Simulation summary

Calculations on Sc5Ga3Al (P6_3/mcm, no. 193) with r2SCAN yield an Al 3p electron count per atom (filled states) of 2.1 and an occupied Al 3p band center relative to the Fermi level of -2.98 eV.
With r²SCAN+rVV10, we obtain for C17H16O (P2_1, no. 4) a shortest C–H bond length of 1.08 angstrom, a C–C nearest-neighbor distance of 1.34 angstrom and a shortest C–O bond length of 1.36 angstrom.
With r²SCAN+rVV10, we obtain for BaMgBiH (P3m1, no. 156) an electron effective mass in the ab plane of 0.19 m_e and an electron mass parallel to the c-axis of 1.0 m_e.
Calculations on Cs5As2Br2 (Cmce, no. 64) with HSE06 yield a calculated smallest valence-to-conduction band separation at the same k-point of 0.72 eV.
With r2SCAN, we obtain for CaCuV2O7 (P2/c, no. 13) a stiffness coefficient c46 of 0.8 GPa.
Calculations on ZrNiAs (P6_3/mmc, no. 194) with r2SCAN yield a principal component of the electric field gradient at the zirconium site of 0.51 ×10²¹ V/m², a zirconium electric field gradient (EFG) asymmetry parameter of 0.00, a size of the Zr NMR quadrupolar coupling CQ of 2.18 MHz, a maximum zirconium nuclear quadrupole resonance (NQR) frequency of 0.655 MHz, a principal component of the electric field gradient at the nickel site of -1.33 ×10²¹ V/m² and a nickel electric field gradient (EFG) asymmetry parameter of 0.00.
With r2SCAN, we obtain for ZrFeCoSi2 (I-4m2) an interband ε2 at 3 eV of 13 and an interband ε2 at 5 eV of 8.5.
With r2SCAN, we obtain for BiInGa2S6 (C2/c, no. 15) an average partial charge on bismuth by Bader partitioning of 1.42 e, an average partial charge on indium by Bader partitioning of 1.48 e, an average partial charge on gallium by Bader partitioning of 1.35 e and an average partial charge on sulfur by Bader partitioning of -0.93 e.
With r2SCAN, we obtain for FeCoRh (I4mm) a Fe magnetic moment of 3.17 μ_B, a Co magnetic moment of 2.09 μ_B and a Rh magnetic moment of 0.96 μ_B.
Calculations on MgInCr4Se8 (F-43m, no. 216) with r2SCAN yield a net magnetic moment μ of 0.91 μB per atom.
Calculations on FePd9Ga2 (P4/mmm, no. 123) with r2SCAN yield a worst-axis resistivity scaling figure of merit ρ0 × λ of 27.8 ×10⁻¹⁶ Ω m².
Calculations on KNa2HgF6 (R3, no. 146) with r2SCAN yield an absolute local spin moment on Hg including SOC of 0.28 μ_B and a net spin magnetic moment including spin–orbit interaction of 0.97 μB per formula unit.
With r2SCAN, we obtain for Sr2Ca(AsO4)2 (R-3m, no. 166) an electron effective mass in the ab plane of 0.43 m_e and an electron mass parallel to the c-axis of 0.47 m_e.
Calculations on CaMg6MnO8 (P4/mmm, no. 123) with r²SCAN+U yield a pressure coefficient of the band gap dE_g/dP of 26.6 meV/GPa, a calculated dE_g/d ln V of -4.08 eV, a d ln M/d ln V of 0.09 and a bulk modulus under hydrostatic loading of 153 GPa.
Calculations on La5Ag3 (P63/mcm) with r2SCAN yield a reflectance at a wavelength of 450 nm of 57 %, a reflectance at a wavelength of 550 nm of 67 %, a reflectance at a wavelength of 633 nm of 68 % and a reflectance at a wavelength of 650 nm of 68 %.
With r²SCAN+rVV10, we obtain for PdTe2 (Pnma, no. 62) a principal component of the electric field gradient at the palladium site of 1.04 ×10²¹ V/m², a palladium electric field gradient (EFG) asymmetry parameter of 0.81, a size of the Pd NMR quadrupolar coupling CQ of 16.6 MHz and a maximum palladium nuclear quadrupole resonance (NQR) frequency of 4.53 MHz.